{"formula": "C2Ge2PbSi3", "sg": "Cmm2, No. 35", "case": "uniaxial [001] strain of -2%", "xc": "r²SCAN", "longest center-to-vertex distance in the Pb coordination polyhedron [angstrom]": 2.671, "mean transverse strain ε_trans [%]": 0.555}